Computed values

1. Ba2Pt6SiAs in R-3m, rhombohedral: r²SCAN interband ε2 (3 eV) 13, interband ε2 (5 eV) 5.9
2. Ca-Mg compound CaMg3 in Cmcm, orthorhombic: r²SCAN interband ε2 (0.5 eV) 147, interband ε2 (0.75 eV) 53, interband ε2 (1 eV) 25, interband ε2 (1.25 eV) 23, interband ε2 (1.5 eV) 13, interband ε2 (2 eV) 7.5
3. ZrTa2C2 (zirconium tantalum carbide) in Immm, orthorhombic: r²SCAN interband ε2 (3 eV) 15, interband ε2 (5 eV) 12
4. Ba-Ag-Au compound Ba2AgAu7 in P-4m2, tetragonal: r²SCAN interband ε2 (0.5 eV) 26, interband ε2 (0.75 eV) 28, interband ε2 (1 eV) 46, interband ε2 (1.25 eV) 34, interband ε2 (1.5 eV) 21, interband ε2 (2 eV) 9.1